Simulation summary

[r2SCAN] NbWS4, sheet, -1.5% biaxial strain in its plane: DOS near EF (about ±0.2 eV) = 0.420 states/eV per atom, elastic strain energy = 7.665 meV per atom, average in-plane stress (tensile positive) = -2.664 N/m